Calculated properties

* gaseous TiPh(OMe)3⁺, doublet, cation of: trimethoxo(phenyl)titanium: ωB97X-D3(BJ) Hirshfeld charge q(Ti) 0.66 e, q_Hirshfeld(C6H5) 0.49 e, Hirshfeld q(OMe) per ligand -0.06 e, Hirshfeld ρ_s(Ti) 0.06, Hirshfeld group spin population of the phenyl fragment 0.91, Hirshfeld α − β electron population on each methoxo ligand 0.02